Simulation summary

compound  symmetry  theory  maximum local moment m_max [μ_B]  Js [T]
MoSc3N4  P2/c, no. 13  DFT-HSE06  1.16  0.00